Simulation summary

Crystal; Symmetry; Functional; Remark; Result
In3MoO6; P1; r²SCAN+U; -; calculated direct gap Eg^dir 0.91 eV
ZrTiO3; P-1; r²SCAN+U; -; net magnetic moment μ 0.00 μB/atom
CoMn3Sb5; Cmc21, No. 36; r²SCAN+rVV10; -; formation enthalpy -0.13 eV per atom
FeLa2NiSi2; P-4m2, No. 115; r2SCAN; -; "highest magnetic moment on any atom 2.22 μ_B; μ_0M_s 0.00 T; absolute spin polarisation at the Fermi level 0.00 %; FM stabilisation energy against the most favourable competing order -125 meV per magnetic atom"
Bi2O4Sn; P1, No. 1; r²SCAN+rVV10; -; volume 17.5 A^3/atom
Be4C2NSc; R3m, No. 160; r²SCANh; -; calculated electronic band gap 1.31 eV
As2Be2O7(010) surface; P-1, No. 2; r2SCAN; -; surface energy γ 0.55 J/m^2
CrMg2Zr; P4/nmm, No. 129; r2SCAN; -; formation enthalpy 0.01 eV per atom
V2AlAs3; P21; r²SCAN+rVV10; -; "highest magnetic moment on any atom 1.96 μ_B; μ_0M_s 0.00 T; absolute spin polarisation at the Fermi level 0.00 %; FM stabilisation energy against the most favourable competing order -63 meV per magnetic atom"
CoMgO3; P-1, No. 2; r²SCAN+U; -; "highest magnetic moment on any atom 0.93 μ_B; μ_0M_s 0.00 T; FM stabilisation energy against the most favourable competing order -8 meV per magnetic atom"
CoAgAs; P21/c; r²SCAN+rVV10; -; calculated electronic band gap 0.00 eV
AlGeSiTe; P-3m1, No. 164; DD-r²SCANH with spin-orbit coupling; -; calculated electronic band gap 1.29 eV
NaTiHg; P21/c; r2SCAN; the magnetic order is undecided; net magnetic moment μ 0.00 μB/atom
CaFeO4Sc; P4/nmm, No. 129; r²SCAN+U; -; net magnetic moment μ 0.00 μB/atom
O5RuV2; P2/c, No. 13; HSE06; -; formation enthalpy -2.12 eV per atom
Br7CsMo2; I41/amd, No. 141; r²SCAN+U+rVV10; -; volume 30.5 A^3/atom